Simulation summary

PBE run on In7P3Sb4 (Imm2), uniaxially strained by -0.5% along [100] finished: longest In–X distance (X = first-shell neighbor) = 2.832 Å, mean ε_trans = 0.152 %
r²SCAN+D3(BJ) run on In3TeSeS (Cm), pressure: 3 GPa finished: longest In–X distance (X = first-shell neighbor) = 2.793 Å, volumetric change = -9.637 %
PBEsol run on In8P3As2Sb3 (Pm), biaxially strained by -1.5% in the (100) plane finished: longest In–X distance (X = first-shell neighbor) = 2.794 Å, lattice strain Δd/d0 of the (100) planes = 0.962 %
PBEsol run on La2ScInO6 (P2_1/c), biaxially strained by -1.2% in the (001) plane finished: longest In–X distance (X = first-shell neighbor) = 2.196 Å, lattice strain Δd/d0 of the (001) planes = 1.219 %
PBEsol run on Y2ScInN4 (Cm), biaxially strained by +1% in the (001) plane finished: longest In–X distance (X = first-shell neighbor) = 2.497 Å, lattice strain Δd/d0 of the (001) planes = -0.777 %
PBE run on In2GaAl3N6 (Cm), biaxially strained by +0.75% in the (001) plane finished: longest In–X distance (X = first-shell neighbor) = 2.197 Å, lattice strain Δd/d0 of the (001) planes = -0.568 %
PBE run on InGa3AlSb5 (Imm2), biaxially strained by +2.4% in the (001) plane finished: longest In–X distance (X = first-shell neighbor) = 2.850 Å, lattice strain Δd/d0 of the (001) planes = -2.282 %
PBEsol run on thortveitite-type In2Ge2O7 (C2/m), -2.4% uniaxial strain along [001] finished: longest In–X distance (X = first-shell neighbor) = 2.209 Å, mean ε_trans = 0.857 %
PBE run on InNbS4 (Cmmm), pressure: 8 GPa finished: longest In–X distance (X = first-shell neighbor) = 2.481 Å, volumetric change = -9.613 %
PBE run on In6P5As (C222), biaxially strained by -0.8% in the (001) plane finished: longest In–X distance (X = first-shell neighbor) = 2.644 Å, lattice strain Δd/d0 of the (001) planes = 0.844 %
PBEsol run on ordered In0.5Sc0.5N (Pna2_1), uniaxially strained by +1.2% along [100] finished: longest In–X distance (X = first-shell neighbor) = 2.179 Å, mean ε_trans = -0.493 %
PBE run on ScAlIn2N4 (P2/m), biaxially strained by +1% in the (001) plane finished: longest In–X distance (X = first-shell neighbor) = 2.398 Å, lattice strain Δd/d0 of the (001) planes = -0.523 %
PBE run on In6SbBi5 (Pmm2), biaxially strained by +1% in the (001) plane finished: longest In–X distance (X = first-shell neighbor) = 3.932 Å, lattice strain Δd/d0 of the (001) planes = -1.299 %
PBE run on In2GaNAs2 (Imm2), biaxially strained by +0.8% in the (010) plane finished: longest In–X distance (X = first-shell neighbor) = 2.202 Å, lattice strain Δd/d0 of the (010) planes = -0.476 %
PBE+D3(BJ) run on In3SbS2Se4 (Cm), uniaxially strained by +0.5% along [100] finished: longest In–X distance (X = first-shell neighbor) = 2.962 Å, mean ε_trans = -0.135 %
PBE run on InCu7O4 (C2/m), uniaxially strained by -1% along [001] finished: longest In–X distance (X = first-shell neighbor) = 2.532 Å, mean ε_trans = 0.482 %
PBE run on Cd3In2SiO8 (Cm), biaxially strained by -2% in the (100) plane finished: longest In–X distance (X = first-shell neighbor) = 2.388 Å, lattice strain Δd/d0 of the (100) planes = 1.774 %
PBEsol run on In2GaAlO6 (Cm), biaxially strained by +1% in the (001) plane finished: longest In–X distance (X = first-shell neighbor) = 2.302 Å, lattice strain Δd/d0 of the (001) planes = -0.885 %
LDA run on Ag2InGaTe4 (Fmm2), +3.6% uniaxial strain along [010] finished: longest In–X distance (X = first-shell neighbor) = 2.838 Å, mean ε_trans = -1.306 %
PBE run on AlIn2GaN2As2 (P2), -1.6% uniaxial strain along [010] finished: longest In–X distance (X = first-shell neighbor) = 2.555 Å, mean ε_trans = 0.609 %
PBE run on ScCdInO4 (Imma), +1.5% uniaxial strain along [100] finished: longest In–X distance (X = first-shell neighbor) = 2.228 Å, mean ε_trans = -0.469 %
PBEsol run on Cu3In5Sn3Sb (Amm2) finished: longest In–X distance (X = first-shell neighbor) = 3.552 Å
PBEsol run on YSc4In3N8 (Pm), biaxially strained by -1% in the (001) plane finished: longest In–X distance (X = first-shell neighbor) = 2.381 Å, lattice strain Δd/d0 of the (001) planes = 0.542 %
PBE run on In2Ga3P4As (Imm2), biaxially strained by -0.8% in the (010) plane finished: longest In–X distance (X = first-shell neighbor) = 2.551 Å, lattice strain Δd/d0 of the (010) planes = 0.468 %